{"compound": "(111)-oriented α-elemental iron surface", "system": "4.0 Å slab", "method": "RPBE", "remark": "doubtful: it includes the strain energy of another functional's geometry", "surface energy [J/m²]": 2.43, "experimental value": "Fe (α (bcc), Im-3m): mean surface energy 2.2 J/m²"}